Simulation summary

Within HSE06 on r2SCAN geometries, an O atom (bonded to 3 In and 1 Zn; 4.00 Å from the defect) at an O vacancy with one H 4.0 Å away (charge -1; as H on metal; the missing O was bonded to 1 In, 1 Ga and 1 Zn; the metals nearest to the vacant site are Ga at 1.4 Å, In at 1.7 Å, Zn at 2.2 Å, Zn at 3.3 Å and In at 3.5 Å) in amorphous InGaZnO4 (remark: such values missed their lab check; a learned potential made the glass; metals trap two of the electrons, and in HSE06 such forms are almost never as stable as charge +1) is found to have a nuclear quadrupole coupling constant C_Q of ¹⁷O of 2.52 MHz. Within HSE06 on r2SCAN geometries, an O atom (bonded to 4 Zn; 3.40 Å from the defect) at interstitial H (charge +1; as a hydroxyl; nearest metals Zn at 2.4 Å, Zn at 2.6 Å, Zn at 3.1 Å, Ga at 3.1 Å and Zn at 3.1 Å) in Ga-Zn-O in the amorphous phase (Ga:Zn at. ratio 1:5) (remark: such values missed their lab check; a learned potential made the glass) is found to have a nuclear quadrupole coupling constant C_Q of ¹⁷O of 1.33 MHz.